Computed values

* CaMg2Pt intermetallic (No. 63): r2SCAN meta-GGA field gradient Vzz (Pt) -7.09 ×10²¹ V/m², field gradient's asymmetry (Pt) 0.73
* LaY3Mg4 (P4/mmm): r2SCAN meta-GGA field gradient Vzz (La) -1.19 ×10²¹ V/m², field gradient's asymmetry (La) 0.00, quadrupole coupling size (La) 5.91 MHz, highest NQR line (La) 1.27 MHz
* ScIr2Ga intermetallic (No. 123): r2SCAN meta-GGA field gradient Vzz (Ir) 19.5 ×10²¹ V/m², field gradient's asymmetry (Ir) 0.33
* HfTiAu intermetallic (No. 129): r2SCAN meta-GGA field gradient Vzz (Hf) -3.67 ×10²¹ V/m², quadrupole coupling size (Hf) 299 MHz, highest NQR line (Hf) 64.2 MHz
* Hf2CoPt9 intermetallic (No. 123): r2SCAN meta-GGA field gradient Vzz (Hf) 1.93 ×10²¹ V/m², field gradient's asymmetry (Hf) 0.46, quadrupole coupling size (Hf) 158 MHz, highest NQR line (Hf) 33.0 MHz, field gradient Vzz (Co) -2.97 ×10²¹ V/m², field gradient's asymmetry (Co) 0.52
* MoIrZn2 (P4mm): r2SCAN meta-GGA field gradient Vzz (Ir) 0.89 ×10²¹ V/m², field gradient's asymmetry (Ir) 0.00
* AgAuC4S4O12F12 (C2/c): r²SCAN+rVV10 field gradient Vzz (Au) -12.3 ×10²¹ V/m², field gradient's asymmetry (Au) 0.48, quadrupole coupling size (Au) 162 MHz, highest NQR line (Au) 84.1 MHz
* CoIr intermetallic (No. 123): r2SCAN meta-GGA field gradient Vzz (Co) 2.43 ×10²¹ V/m², quadrupole coupling size (Co) 24.7 MHz, highest NQR line (Co) 5.28 MHz, field gradient Vzz (Ir) 11.6 ×10²¹ V/m², field gradient's asymmetry (Ir) 0.00
* LaAuGe (lanthanum gold germanide) (No. 186): r2SCAN meta-GGA field gradient Vzz (Au) 43.0 ×10²¹ V/m², field gradient's asymmetry (Au) 0.00
* CaPd2Au3 (P6/mmm): r2SCAN meta-GGA field gradient Vzz (Au) 22.8 ×10²¹ V/m², field gradient's asymmetry (Au) 0.99, quadrupole coupling size (Au) 302 MHz, highest NQR line (Au) 174 MHz
* AuHfN (gold hafnium nitride) (No. 59): r2SCAN meta-GGA field gradient Vzz (Au) 37.6 ×10²¹ V/m², field gradient's asymmetry (Au) 0.16, quadrupole coupling size (Au) 497 MHz, highest NQR line (Au) 249 MHz, field gradient Vzz (Hf) 21.3 ×10²¹ V/m²
* Ba3Mg3Ag2 (Pnma): r2SCAN meta-GGA field gradient Vzz (Ag) 6.58 ×10²¹ V/m², field gradient's asymmetry (Ag) 0.56
* SrIrSiN (P4/nmm): r2SCAN meta-GGA field gradient Vzz (Ir) 32.3 ×10²¹ V/m², field gradient's asymmetry (Ir) 0.00
* Rh2Pt9Ag intermetallic (No. 123): r2SCAN meta-GGA field gradient Vzz (Rh) -0.08 ×10²¹ V/m²
* PtCuAu intermetallic (No. 107): r2SCAN meta-GGA field gradient Vzz (Au) 0.73 ×10²¹ V/m², field gradient's asymmetry (Au) 0.00, quadrupole coupling size (Au) 9.60 MHz, highest NQR line (Au) 4.80 MHz
* Ca2Au2Sb (calcium gold antimonide) (No. 71): r²SCAN+rVV10 field gradient Vzz (Au) 35.1 ×10²¹ V/m², field gradient's asymmetry (Au) 0.61
* Rb3Hg2Br5Cl2 (I4/mmm): r²SCAN+rVV10 field gradient Vzz (Hg) -7.20 ×10²¹ V/m², field gradient's asymmetry (Hg) 0.00, quadrupole coupling size (Hg) 67.4 MHz, highest NQR line (Hg) 33.7 MHz
* ScPtSi2 (Pnma): r2SCAN meta-GGA field gradient Vzz (Pt) 1.96 ×10²¹ V/m², field gradient's asymmetry (Pt) 0.98
* MnRh14Ir intermetallic (No. 123): r2SCAN meta-GGA field gradient Vzz (Ir) 1.39 ×10²¹ V/m², field gradient's asymmetry (Ir) 0.00
* Zr3IrAu2Al3 intermetallic (No. 189): r2SCAN meta-GGA field gradient Vzz (Ir) -13.3 ×10²¹ V/m², field gradient's asymmetry (Ir) 0.00
* YNiIr2Si2 (Imma): r2SCAN meta-GGA field gradient Vzz (Ir) 5.84 ×10²¹ V/m², field gradient's asymmetry (Ir) 0.64, quadrupole coupling size (Ir) 115 MHz, highest NQR line (Ir) 61.4 MHz
* RuPd3Pt4 intermetallic (No. 139): r2SCAN meta-GGA field gradient Vzz (Ru) 0.93 ×10²¹ V/m², field gradient's asymmetry (Ru) 0.69, quadrupole coupling size (Ru) 10.4 MHz, highest NQR line (Ru) 2.89 MHz, field gradient Vzz (Pt) -2.51 ×10²¹ V/m², field gradient's asymmetry (Pt) 0.85
* CuZn2IrO6 (P21/c): r²SCAN+U field gradient Vzz (Ir) 22.5 ×10²¹ V/m², field gradient's asymmetry (Ir) 0.30, quadrupole coupling size (Ir) 443 MHz, highest NQR line (Ir) 225 MHz
* CaZrIr2 intermetallic (No. 123): r2SCAN meta-GGA field gradient Vzz (Ir) 7.47 ×10²¹ V/m², field gradient's asymmetry (Ir) 0.00, quadrupole coupling size (Ir) 147 MHz, highest NQR line (Ir) 73.7 MHz